First-principles data

## cleavage of the Si–O bond by aqueous HF2⁻ in the Si(OH)F2-OSiH3 cluster model of SiO2, 1 further explicit water, etchant at 1 mol/L, associative path
ωB97M-V/C-PCM//B3LYP-D4 results
remark: this method missed its lab check; the change with temperature is unreliable; with so few waters the separated reactants lie too high, so the etchant seems too reactive
log10 of the Eyring rate constant per bond (s⁻¹) at 80 °C and 1 M etchant: 6.3

## one N atom replacing one O atom in amorphous Ga-Zn oxide (Ga:Zn atomic ratio 1:1), where the host O had one 1.83 Å bond to Ga and three bonds to Zn of 1.97, 2.07 and 2.31 Å
hybrid DFT (HSE06) results
remark: a learned potential made the glass; not checked against measurements, and a related check on crystals missed; a single hole may be bound too weakly; one site in one model
effective electron–electron correlation energy U: 0.25 eV

## bond scission in Si2H6* yielding SiH3SiH2* + H* on Si-terminated CoSi2(111) after adsorption of an additional 16.1 Si atoms nm⁻², periodic surface cell of 1.12 square nanometres
harmonic transition-state theory on RPBE//rev-vdW-DF2 results
log10 of the backward rate constant in site⁻¹ s⁻¹ at 300 °C and unit coverages: 0.3
log₁₀ of the surface reaction probability per collision from the gas phase at 300 °C: -10.3

## regular Zn-O bond near the a-HfO2/a-In3GaZn2O8 interface, 0.4 Å into the amorphous HfO2 from interface 2, total charge 0, reaction: Zn-O + H2 → Zn-H + H-O
DFT (r2SCAN) results
remark: one path at one site in one model; the bonds that change differ from those named; not checked against measurements
energy of the reaction-path starting point relative to the neutral site and H2 at infinite separation: 0.85 eV
apparent activation energy relative to the separated neutral site and gas-phase H2: 1.71 eV
FS energy referenced to the separated reactants, neutral site and gas-phase H2: 0.91 eV